[rev-vdW-DF2] OH-terminated amorphous SiO2 (4.1 OH nm⁻²), band of the Si-O stretch of OH bonded to Si (mixed with the Si-O stretch of O bonded to Hf and Si; one mode per cell) at the reacting site before the step (O)2Hf(NEtMe)2* + H2O → (O)2Hf(NEtMe)(OH)* + HNEtMe (earlier: Hf(NEtMe)4 binds at O-H and loses NEtMe as HNEtMe, then the grafted group loses NEtMe as HNEtMe to another O-H), in-plane cell area of 1.5 nm² (remark: such values missed their lab check in r2SCAN+rVV10; one small patch, and a learned potential made the glass): band position (harmonic approximation) = 950 cm-1